TlAg2CaCl8 (P2/m); r²SCAN+rVV10; nearest-neighbour Ag–Cl distance: 2.54 Å; nearest-neighbour Tl–Cl distance: 2.58 Å; nearest-neighbour Ca–Cl distance: 2.72 Å